With HSE06 hybrid DFT, we obtain for interstitial H (H_i) in Cu4CdZnSn2S8 in P-42m (remark: further charges may be stable) a (1+/1-) level relative to the valence band maximum of 1.09 eV and a (1+/1-) level's depth below the conduction band minimum of 0.04 eV.

With r2SCAN meta-GGA, we obtain for a random alloy of V0.75Mo0.25P4 in C2/c a ΔE_mix of 0.8 meV/atom, an enthalpic interaction parameter of 0.021 eV per shared site, a theoretical density of 3.76 g/cm^3 and a departure of the cell volume from Vegard's law (positive if larger) of -0.4 %.

Calculations on a random alloy of Sr2V0.625Ti0.375O4 in I4/mmm with HSE06 hybrid DFT yield a calculated electronic band gap of 2.54 eV.

With r2SCAN meta-GGA, we obtain for W3Fe3N (110) in Fd-3m (outermost layer 2 W, subsurface FeN and, on the other side, outermost layer Fe, subsurface W2Fe3N) a mean specific surface energy of 2.79 J m⁻² and a directionally averaged mean tensile surface stress f of 2.8 N/m.

Calculations on CrNiP (100) in Pnma (outermost layer Cr, subsurface Ni) with r2SCAN meta-GGA yield a γ_surf of 1.70 J m⁻².

Calculations on a vanadium vacancy (Vac_V) in alphaII-vanadium oxyphosphate with HSE06 hybrid DFT (remark: further charges may be stable) yield a (1+/0) level relative to the valence band maximum of 1.26 eV, a (1+/0) level's depth below the conduction band minimum of 1.85 eV, a (0/1-) level relative to the valence band maximum of 1.44 eV, a (0/1-) level's depth below the conduction band minimum of 1.66 eV, a (1-/5-) level relative to the valence band maximum of 2.92 eV and a (1-/5-) level's depth below the conduction band minimum of 0.18 eV.

Calculations on a random alloy of Zr2Si0.5Rh0.5 in I4/mcm with r2SCAN meta-GGA yield an average volume per atom of 19.6 Å³ per atom.

Calculations on the (110) surface of Rb2S3 (rubidium trisulfide) in Cmc21 (outermost layer Rb, subsurface S and S, from the bulk band edges) with r²SCAN+rVV10 yield an ionisation energy of 3.76 eV.

Calculations on EuAuIn2 (001) in Cmcm (outermost layer In, subsurface EuAu) with r2SCAN meta-GGA yield a site-projected magnetic moment of the outermost Eu atoms of 6.91 μB.

Calculations on F on Se's site in Rb2Pd3Se4 in Fddd (in the growth that favours it most) with r²SCAN+rVV10 with HSE06 band edges yield a defect formation energy with EF halfway between the VBM and CBM of 2.12 eV.

With r²SCAN with HSE06 band edges, we obtain for a Mg vacancy (V_Mg) in clinopyroxene calcium magnesium metasilicate (remark: further charges may be stable) a FWHM at room temperature of the luminescence from electron capture by a centre of charge -1 of 0.83 eV.

Calculations on K2Y4Cu4Se9 (001) in C2/m (outermost layer Se, subsurface KCu, from the bulk band edges) with r2SCAN meta-GGA yield an E_vac − E_CBM of 3.25 eV.

Calculations on the (001) surface of Lu2Si2O7 (lutetium pyrosilicate) in P21/c (outermost layer a half layer of O, subsurface Si, O, Lu, O, O, O, Lu, O, Si and 2 O) with r2SCAN meta-GGA yield a γ_surf of 1.55 J m⁻².

Calculations on the (100) surface of Cu3PSe4 (copper selenophosphate) in Pmn21 (outermost layer a half layer of Cu2Se2, subsurface CuPSe2, from the bulk band edges) with r2SCAN meta-GGA yield an ionisation energy of 5.42 eV.

Calculations on Si in dilute solid solution in Nb4N5 in I4/m with r2SCAN meta-GGA (remark: it replaces Nb; with a chemical potential of -2.73 eV for the replaced atom) yield a solution energy referenced to the solute's elemental chemical potential of -0.09 eV.

Calculations on the (20-1) surface of V6O13 (hexavanadium tridecaoxide) in C2/m (outermost layer a half layer of O, subsurface V) with r2SCAN meta-GGA yield an isotropic part of the surface stress tensor (positive for tension) of 1.5 N/m.

Calculations on Co in dilute solid solution in Ba4Rh3NbO12 in R-3m with r2SCAN meta-GGA (remark: it replaces Rh) yield an E_sol at the solubility limit of -0.21 eV, a misfit volume ΔV of -2.3 Å³ per solute atom and a solute magnetic moment of 0.8 μB.

With r²SCAN+rVV10 with HSE06 band edges, we obtain for interstitial Li (Li_i) in Ba3P2Se8 in P21/c (Δμ at the growth limit of lowest defect ΔHf) (remark: further charges may be stable) a defect formation energy with EF halfway between the VBM and CBM of 0.44 eV.

With r2SCAN meta-GGA, we obtain for Sr2MnReO6 double perovskite (10-1) (outermost layer O, subsurface O and O) a WF of 3.96 eV.

Calculations on CuVO4 (001) in Imma (outermost layer 2 O, subsurface V) with r²SCAN+rVV10 yield a γ_surf of 0.33 J m⁻².

Calculations on W on Nb's site in AgCu2NbSe4 in P-42m (in the growth that favours it most) with r²SCAN+rVV10 with HSE06 band edges yield a defect formation energy ΔHD,q (q = +1, EF = EV) of 0.15 eV and a defect formation energy ΔHD,q (q = -1, EF = EV) of 3.39 eV.

With r2SCAN meta-GGA, we obtain for the (0001) surface of ZrFe6Ge4 in R-3m (ending in Ge over 3 Fe) a WF of 5.20 eV.

Calculations on a random alloy of Gd1.75Y0.25WO6 in P212121 with r2SCAN meta-GGA yield an average volume per atom of 13.4 Å³ per atom.

With r2SCAN meta-GGA, we obtain for interstitial H complexed with Na incorporated on the Mg sublattice (H_i–Na_Mg) in rock-salt magnesia a binding energy of the complex (Na_Mg¹⁻ + H_i¹⁺ -> (Na_Mg–H_i)⁰, energy cost of separating the pair) of 0.85 eV and a binding energy of the complex (Na_Mg¹⁻ + H_i¹⁻ -> (Na_Mg–H_i)²⁻, energy cost of separating the pair) of -0.29 eV.

Calculations on BeGeAs2 (101) in I-42d (outermost layer a half layer of As, subsurface Be, from the bulk band edges) with r2SCAN meta-GGA yield an ionisation energy of 4.72 eV.

Calculations on Er incorporated on the Al sublattice (Er_Al) in Al2CS in P-4m2 with HSE06 hybrid DFT (remark: 4f levels left out) yield a (1+/0) level relative to the valence band maximum of 0.49 eV and a (1+/0) level's depth below the conduction band minimum of 0.70 eV.

With HSE06 hybrid DFT, we obtain for antisite Si on the C sublattice complexed with antisite C on the Si sublattice (Si_C–C_Si) in 4H-silicon carbide a binding energy of the complex (C_Si⁰ + Si_C¹⁺ -> (C_Si–Si_C)¹⁺, energy cost of separating the pair) of 2.37 eV and a binding energy of the complex (C_Si⁰ + Si_C⁰ -> (C_Si–Si_C)⁰, energy cost of separating the pair) of 2.30 eV.

Calculations on Si on Al's site next to Zn on Al's site in wurtzite AlN in P63mc with PBE0 yield a binding energy of the complex (Si_Al¹⁺ + Zn_Al⁰ -> (Si_Al–Zn_Al)¹⁺, energy cost of separating the pair) of 0.17 eV and a binding energy of the complex (Si_Al¹⁺ + Zn_Al¹⁻ -> (Si_Al–Zn_Al)⁰, energy cost of separating the pair) of 0.65 eV.

Calculations on thiospinel nickel cobalt sulfide (111) (outermost layer a half layer of Co, subsurface S) with r2SCAN meta-GGA yield a γ_surf of 1.24 J m⁻².

With r2SCAN meta-GGA, we obtain for a dilute S solute in NiPdGe in P4/nmm (remark: it replaces Ge; with a chemical potential of -1.06 eV for the replaced atom) a solution energy referenced to the solute's elemental chemical potential of -0.12 eV.

With HSE06 hybrid DFT, we obtain for a random alloy of MoS1.256O0.744 in R3m a calculated Eg (with SOC) of 1.42 eV, a calculated min. direct Eg (sampled k-points) of 2.41 eV and a calculated bowing parameter b of the energy gap of -0.44 eV.

With HSE06 hybrid DFT, we obtain for Si on B's site in YB3O6 in Ibam (site 8j at 0.12 0.31 0) a (1+/1-) level relative to the valence band maximum of 4.53 eV and a (1+/1-) level's depth below the conduction band minimum of 2.40 eV.